{"compound": "SiC(110) [F4̄3m] deposited on Bi₄Si₃O₁₂(110)", "method": "r²SCAN+rVV10", "work of separation [J/m²]": 1.95, "shortest distance across [Å]": 1.65, "interface dipole [eV]": 0.946}
{"compound": "P63/mmc NbSe2(0001) on P-3m1 CaZn2As2(0001)", "method": "r²SCAN+rVV10", "remark": "this method failed a lab check: work of separation", "work of separation [J/m²]": 0.558}
{"compound": "AlInP₂(100) [zincblende (110)] deposited on LiRhO₂(101̄4)", "method": "r²SCAN+rVV10", "work of separation [J/m²]": 2.21, "shortest distance across [Å]": 1.80, "interface dipole [eV]": 0.820}
{"compound": "HfS₃(001) deposited on LaYO₃(001)", "method": "r²SCAN+rVV10", "work of separation [J/m²]": 0.463, "shortest distance across [Å]": 3.06, "interface dipole [eV]": -0.0142}
{"compound": "Cs₂PaF₇(001)/RbAlF₄(111) stack", "method": "r²SCAN+rVV10 with HSE06 band edges", "valence offset (film less substrate) [eV]": -0.314, "conduction offset (film less substrate) [eV]": -4.12}
{"compound": "CdGa2SnAs4", "space_group": "I-4", "method": "r2SCAN", "volume [Å³ per atom]": 25}
{"compound": "Sc₀.₆B₀.₄O₁.₅/4H-SiC", "method": "r²SCAN with hybrid band edges", "remark": "a learned potential made the glass; this method failed a lab check: barrier for electrons", "electron barrier [eV]": 1.28}
{"compound": "TiSi₂(010) [Cmcm] deposited on RbF(100)", "method": "r²SCAN+rVV10", "remark": "this method failed a lab check: work of separation", "work of separation [J/m²]": 0.440}
{"compound": "GeSb₂Te₄(0001) deposited on Na₂Se(111)", "method": "r²SCAN+rVV10", "work of separation [J/m²]": 0.254, "shortest distance across [Å]": 3.22, "interface dipole [eV]": 0.488}
{"compound": "Cu(100) deposited on LaMg(100)", "method": "r²SCAN+rVV10", "work of separation [J/m²]": 2.33, "shortest distance across [Å]": 2.81, "contact potential [eV]": 2.06}
{"compound": "P63/mmc Ti2AlN(0001) on P63/mmc Nb4AlC3(0001)", "method": "r²SCAN+rVV10", "work of separation [J/m²]": 4.75, "shortest distance across [Å]": 2.68, "contact potential [eV]": 0.303}
{"compound": "PbS(110)/CuInS₂(101) stack", "method": "r²SCAN+rVV10 with HSE06 band edges", "valence offset (film less substrate) [eV]": 0.191, "conduction offset (film less substrate) [eV]": -0.554}
{"compound": "P63mc CdS(10-10) on P-4m2 HgCdTe2(001) [zincblende (100)]", "method": "r²SCAN+rVV10 with HSE06 band edges", "valence offset (film less substrate) [eV]": -0.946, "conduction offset (film less substrate) [eV]": 0.813}
{"compound": "Pm-3m ScPt(110) on P-421m BaSe3(101)", "method": "r²SCAN+rVV10 with HSE06 band edges", "remark": "this method failed a lab check: a barrier's change between two metals on one substrate", "electron barrier [eV]": 0.951, "hole barrier [eV]": 0.906}
{"compound": "InGaSb (31.25% In)/AlAsSb (93.75% Sb) heterostructure, strained to AlSb (001)", "method": "HSE06 + spin-orbit coupling", "electron barrier from the first layer into the second [eV]": 0.607, "hole barrier from the first layer into the second [eV]": 0.541, "calculated first layer's gap [eV]": 0.323, "calculated second layer's gap [eV]": 1.47}
{"compound": "PbS(100) deposited on Hg₂GeSe₄(001)", "method": "r²SCAN+rVV10", "work of separation [J/m²]": 0.423, "shortest distance across [Å]": 3.07, "interface dipole [eV]": -0.168}
{"compound": "PaAs(100) deposited on BaO₂(001)", "method": "r²SCAN+rVV10 with HSE06 band edges", "remark": "this method failed a lab check: a barrier's change between two metals on one substrate", "electron barrier [eV]": 2.66, "hole barrier [eV]": 1.19}
{"compound": "(011)-oriented triclinic Cu₁₃Ag₇ surface", "space_group": "P1, No. 1", "method": "r2SCAN", "surface energy [J/m²]": 1.2}
{"compound": "PbI₂(0001) [4H polytype] deposited on rhombohedral Al₂O₃(0001)", "method": "r²SCAN+rVV10", "work of separation [J/m²]": 0.347, "shortest distance across [Å]": 2.99, "interface dipole [eV]": -1.22}
{"compound": "Ti₅Al₂C₃(0001) deposited on Ru(0001)", "method": "r²SCAN+rVV10", "work of separation [J/m²]": 5.36, "shortest distance across [Å]": 2.52, "contact potential [eV]": -0.401}
{"compound": "Ba₃In₂O₆(001)/HgCdTe₂(001) [zincblende (100)] stack", "method": "r²SCAN+rVV10 with HSE06 band edges", "valence offset (film less substrate) [eV]": -1.11, "conduction offset (film less substrate) [eV]": 0.574}
{"compound": "P63/mmc C(0001) on I4/mcm TlInTe2(100)", "method": "r²SCAN+rVV10 with HSE06 band edges", "remark": "this method failed a lab check: a barrier's change between two metals on one substrate", "electron barrier [eV]": 0.0114, "hole barrier [eV]": 0.901}
{"compound": "P63/mmc MoSe2(0001) on I4/mmm Sr4P2O(001)", "method": "r²SCAN+rVV10", "work of separation [J/m²]": 0.498, "shortest distance across [Å]": 3.14, "interface dipole [eV]": 1.05}
{"compound": "Hf in Al at 600 K", "method": "r2SCAN", "volume added per dissolved atom [Å³]": 7.57}
{"compound": "Y₀.₆Hf₀.₄O₁.₇/GaN", "method": "r2SCAN", "remark": "a learned potential made the glass", "insulator density [g/cm³]": 6.64, "insulator's optical permittivity": 3.90}
{"compound": "Gd₂Sn₂O₇(110) deposited on CaF₂(110)", "method": "r²SCAN+rVV10", "work of separation [J/m²]": 1.13, "shortest distance across [Å]": 2.18, "interface dipole [eV]": 0.684}
{"compound": "CaSe(100)/Ba₂SnO₄(001) stack", "method": "r²SCAN+rVV10 with HSE06 band edges", "valence offset (film less substrate) [eV]": 2.36, "conduction offset (film less substrate) [eV]": 0.781}
{"compound": "Ag(111) deposited on Te(101̄0)", "method": "r²SCAN+rVV10 with HSE06 band edges", "remark": "this method failed a lab check: a barrier's change between two metals on one substrate", "electron barrier [eV]": 0.129, "hole barrier [eV]": 0.282}
{"compound": "Pt2Si on InGaAs2(001)", "method": "r2SCAN", "interface energy [J/m²]": 0.905}
{"compound": "R-3m SrCN2(01-12) on Fm-3m Mg2Ge(111)", "method": "r²SCAN+rVV10", "work of separation [J/m²]": 0.901, "shortest distance across [Å]": 2.12, "interface dipole [eV]": -1.29}
{"compound": "MnPS₃(001) deposited on AlN(101̄0)", "method": "r²SCAN+rVV10", "work of separation [J/m²]": 0.466, "shortest distance across [Å]": 3.00, "interface dipole [eV]": -0.268}
{"compound": "SiGe (21.875% Ge)/SiGe (62.5% Ge) heterostructure, strained to Si (001)", "method": "HSE06 + spin-orbit coupling", "electron barrier from the first layer into the second [eV]": 0.164, "hole barrier from the first layer into the second [eV]": -0.427, "calculated first layer's gap [eV]": 0.956, "calculated second layer's gap [eV]": 0.693}